Computed values

Q: What does r2SCAN give for sodium orthoborate in P2_1/c?
A: The mean on site force constant (Na) is 67 N/m, the mean on site force constant (B) is 601 N/m and the mean on site force constant (O) is 281 N/m.

Q: What does r2SCAN+rVV10 give for CaAg2Te2 in P-3m1 (remark: without LO-TO splitting)?
A: The highest zone-center phonon is 180 cm-1.